First-principles data

- Sb4SSeTe4, neutral Sb monovacancy (site 4 of 4) in a sheet, supercell size: 20 atoms, reference: pure elements: PET-OMat-S (machine-learned potential) E_f 1.21 eV
- V5W11 (space group P4/mmm), neutral W vacancy (site 1 of 4), 32-atom cell, W-rich: r²SCAN+rVV10 E_f 4.54 eV